DFT results

Q: What does r²SCAN give for Al3InN4 (010) (#8)?
A: The E_vac − E_VBM is 5.59 eV.

Q: What does r²SCAN give for Al2CaO4-II (100)?
A: The E_vac − E_VBM is 5.02 eV.

Task: estimate the r2SCAN+rVV10 result for Sc2CuTlSeS3 (001) (#10).
Answer: E_vac − E_VBM 4.04 eV

Q: What does r2SCAN+rVV10 give for Mg3Se2S (100) (#36)?
A: The E_vac − E_VBM is 6.69 eV.

Task: estimate the r2SCAN+rVV10 result for the (151) surface of Na5In2Ga3O10 (C2/m).
Answer: E_vac − E_VBM 5.26 eV

Q: What does r²SCAN give for Ga2S3 (100) (#44)?
A: The E_vac − E_VBM is 6.70 eV.

Q: What does r2SCAN+rVV10 give for CdAgCsS2 (010) (#66)?
A: The E_vac − E_VBM is 3.07 eV.

Q: What does r²SCAN give for Nb2MgO4 (010) (#58)?
A: The E_vac − E_VBM is 2.57 eV.

Measurements on MoO3 (Pnma) find an ionisation energy of 9.5 eV.
Task: estimate the r²SCAN result for MoO3 (010) (#40).
Answer: E_vac − E_VBM 8.52 eV

Q: What does r²SCAN give for Hf2CdMgN4 (121) (#13)?
A: The E_vac − E_VBM is 4.35 eV.

Q: What does r²SCAN give for the (100) facet of kyawthuite (BiSbO4) (#15)?
A: The E_vac − E_VBM is 5.62 eV.

Q: What does r²SCAN give for RhGaO3 (0001) (#148)?
A: The E_vac − E_VBM is 5.31 eV.